According to DFT-r2SCAN, Ag3AuCd2O8 (P-1) (remark: doubtful) has a m_h* (harmonic average over directions) of 3.911 m0.

According to PBEsol+D3(BJ), Kr (Im-3m) (remark: doubtful) has a m_h* (harmonic average over directions) of 2.055 m0.

According to HSEsol, orthorhombic tungsten trioxide (Pbcn) (remark: doubtful) has a m_h* (harmonic average over directions) of 1.753 m0.

At the AM05 level, Hg3Zn5S7Se (P3m1) shows a m_h* (harmonic average over directions) of 0.343 m0.

According to DFT-HSE06, Cs3TaO4 (Imm2) (remark: doubtful) has a m_h* (harmonic average over directions) of 4.957 m0.

According to DFT-PBEsol, Pb2Mg2SSe3 (P4mm) has a m_h* (harmonic average over directions) of 0.325 m0.

At the DFT-PBEsol level, Al3GaO4 (C2) (ε_biax = -1% in the (001) plane) shows a m_h* (harmonic average over directions) of 1.028 m0, an optical transition energy (median) of 6.543 eV, a total energy per atom referenced to zero strain of 2.693 meV/atom and a mean in-plane stress σ_∥ (positive = tensile) of -3.103 GPa.

At the DFT-HSE06 level, LN-type zinc metastannate (ε_biax = +0.75% in the (11-20) plane) (remark: doubtful) shows a m_h* (harmonic average over directions) of 2.334 m0.